Calculated properties

HSE06 on r2SCAN geometries gives an In atom (bonded to 5 O; to 6 O without the defect; 2.82 Å from the defect) at an O vacancy (charge +2; the missing O was bonded to 2 In and 1 Ga; nearest metals Ga at 2.1 Å, In at 2.4 Å, In at 2.8 Å, Ga at 3.5 Å and In at 3.8 Å) in amorphous InGaZnO4 (cooled at 270 K/ps) (remark: such values missed their lab check, which had only other elements; a learned potential made the glass; includes a lasting rearrangement of the glass) a quadrupole coupling C_Q of ¹¹⁵In of -190 MHz.